Within DFT (PBEsol), Al2Ga8IrRh (space group I422) is found to have a compression modulus of 107 GPa.
Al6CuNi3 (space group P3m1) was studied in SevenNet-0 (machine-learned potential), where its compression modulus equals 131 GPa.
Hf2Si2Ti (space group P4/mbm) was studied in r2SCAN meta-GGA, where its compression modulus equals 154 GPa.
Within HSE06 hybrid DFT, Ga2Pt3Sr (space group P6/mmm) is found to have a compression modulus of 138 GPa.
Within DFT (PBEsol), MnAgZn (space group P4/nmm) is found to have a compression modulus of 150 GPa.
Ca3Cu7Mg2 (space group R-3m) was studied in DFT (PBEsol), where its compression modulus equals 67 GPa.
Within PET-OMat-S+D3(BJ) (machine-learned potential), BiSb5Se9 (space group Cm) is found to have a compression modulus of 39 GPa.
Within DFT (PBEsol), AsGa2InN2 (space group P3m1) is found to have a compression modulus of 109 GPa.
Within r2SCAN meta-GGA, Gd2InPd6 (space group P-3m1) is found to have a compression modulus of 117 GPa.
Cd2HgTe6Zn3 (space group P31m) was studied in DFT (PBEsol), where its compression modulus equals 45 GPa.
CuMo4Nb5 (space group P4/mmm) was studied in DFT (PBEsol), where its compression modulus equals 219 GPa.
ordered ZrRhSb0.25As0.75 (space group P-43m) was studied in DFT (PBEsol), where its compression modulus equals 160 GPa.